Simulation summary

| crystal | space group | theory | result |
|---|---|---|---|
| orthorhombic Sr3Ga8 | Immm | DFT-r2SCAN | density 5.31 g/cc; formation energy with respect to competing phases 3 meV atom⁻¹; E_coh per atom 3.10 eV/atom; D(EF) 0.30 per eV per atom |
| CuCdVO4 | Cmcm | r2SCAN+U+rVV10 | B0 124 GPa |
| monoclinic CaGeN | C2/m | DFT-r2SCAN | shear modulus 39 GPa; modulus of elasticity 98 GPa |
| trigonal SrGeTeO6 | P312 | DFT-PBEsol | calculated band-gap energy 3.20 eV |